DFT results

compound, symmetry, theory, result
ScMg2Au2Zn2, "R-3m, no. 166", DFT-r2SCAN, average Bader volume per Sc atom 11.4 Å3; average Bader volume per Mg atom 7.0 Å3; average Bader volume per Au atom 33.5 Å3; average Bader volume per Zn atom 17.2 Å3
TlCr3O8, C2/m, r2SCAN+U, average Bader volume per Tl atom 28.6 Å3; average Bader volume per Cr atom 7.4 Å3; average Bader volume per O atom 15.8 Å3
ScRu6Al5, Immm, DFT-r2SCAN, average Bader volume per Sc atom 9.0 Å3; average Bader volume per Ru atom 21.5 Å3; average Bader volume per Al atom 5.5 Å3
Ni6SiTe2, "I4mm, no. 107", DFT-r2SCAN, average Bader volume per Ni atom 11.2 Å3; average Bader volume per Si atom 11.2 Å3; average Bader volume per Te atom 24.2 Å3
SrPt2Au3, "P6/mmm, no. 191", DFT-r2SCAN, average Bader volume per Sr atom 18.3 Å3; average Bader volume per Pt atom 20.4 Å3; average Bader volume per Au atom 20.8 Å3
Mg5AgAu6, "Immm, no. 71", DFT-r2SCAN, average Bader volume per Mg atom 5.6 Å3; average Bader volume per Ag atom 17.4 Å3; average Bader volume per Au atom 27.3 Å3
Li2HgO2, "I4/mmm, no. 139", DFT-r2SCAN, average Bader volume per Li atom 3.1 Å3; average Bader volume per Hg atom 20.9 Å3; average Bader volume per O atom 15.3 Å3
Zr2RuIr3Si4, "P-4m2, no. 115", DFT-r2SCAN, average Bader volume per Zr atom 14.2 Å3; average Bader volume per Ru atom 18.4 Å3; average Bader volume per Ir atom 24.5 Å3; average Bader volume per Si atom 9.2 Å3
Fr4Cu3F10, "C2/m, no. 12", DFT-r2SCAN, average Bader volume per Fr atom 37.7 Å3; average Bader volume per Cu atom 9.1 Å3; average Bader volume per F atom 14.7 Å3
HfZrTiRh, "Imm2, no. 44", DFT-r2SCAN, average Bader volume per Hf atom 17.4 Å3; average Bader volume per Zr atom 17.4 Å3; average Bader volume per Ti atom 13.8 Å3; average Bader volume per Rh atom 24.9 Å3
Y2Co3Al14, "P63/mmc, no. 194", DFT-r2SCAN, average Bader volume per Y atom 15.9 Å3; average Bader volume per Co atom 28.1 Å3; average Bader volume per Al atom 12.8 Å3
ScZrFe2Ge2C, "Cm, no. 8", DFT-r2SCAN, average Bader volume per Sc atom 10.8 Å3; average Bader volume per Zr atom 13.9 Å3; average Bader volume per Fe atom 12.1 Å3; average Bader volume per Ge atom 20.5 Å3; average Bader volume per C atom 13.2 Å3
BaCaMgF6, "P-31c, no. 163", DFT-r2SCAN, average Bader volume per Ba atom 26.5 Å3; average Bader volume per Ca atom 11.8 Å3; average Bader volume per Mg atom 4.5 Å3; average Bader volume per F atom 17.5 Å3
Mg(HSeO3)2·4H2O, "C2/c, no. 15", r2SCAN+rVV10, average Bader volume per Mg atom 4.6 Å3; average Bader volume per H atom 1.6 Å3; average Bader volume per Se atom 17.5 Å3; average Bader volume per O atom 17.3 Å3
AmCmV2O8, I-4m2, DFT-r2SCAN, average Bader volume per Am atom 16.8 Å3; mean atomic basin volume of curium from Bader analysis 16.4 Å3; average Bader volume per V atom 7.5 Å3; average Bader volume per O atom 15.4 Å3
Tl4PoCl2, "I-42d, no. 122", r2SCAN+rVV10, average Bader volume per Tl atom 30.8 Å3; average Bader volume per Po atom 42.9 Å3; average Bader volume per Cl atom 29.2 Å3
HgCrIrO6, "C2, no. 5", DFT-r2SCAN, average Bader volume per Hg atom 17.9 Å3; average Bader volume per Cr atom 6.8 Å3; average Bader volume per Ir atom 10.9 Å3; average Bader volume per O atom 12.2 Å3
C6H12N2S2, "P21/c, no. 14", r2SCAN+rVV10, average Bader volume per C atom 7.9 Å3; average Bader volume per H atom 5.8 Å3; average Bader volume per N atom 12.2 Å3; average Bader volume per S atom 26.4 Å3
Ir2AgZn9, "P4/mmm, no. 123", DFT-r2SCAN, average Bader volume per Ir atom 19.7 Å3; average Bader volume per Ag atom 17.6 Å3; average Bader volume per Zn atom 12.3 Å3
Co24Pt5, "I-43m, no. 217", DFT-r2SCAN, average Bader volume per Co atom 10.5 Å3; average Bader volume per Pt atom 17.0 Å3
TiCu2Zn, "Fm-3m, no. 225", DFT-r2SCAN, average Bader volume per Ti atom 10.1 Å3; average Bader volume per Cu atom 14.4 Å3; average Bader volume per Zn atom 13.3 Å3
C7H6CuN4, "Cmcm, no. 63", r2SCAN+rVV10, average Bader volume per Cu atom 12.2 Å3; average Bader volume per C atom 10.2 Å3; average Bader volume per N atom 11.7 Å3; average Bader volume per H atom 6.8 Å3
Sr2LaPd4Sn3, "P-4m2, no. 115", DFT-r2SCAN, average Bader volume per Sr atom 20.6 Å3; average Bader volume per La atom 23.5 Å3; average Bader volume per Pd atom 26.1 Å3; average Bader volume per Sn atom 26.7 Å3
Ag2S3, Fdd2, r2SCAN+rVV10, average Bader volume per Ag atom 21.1 Å3; average Bader volume per S atom 23.1 Å3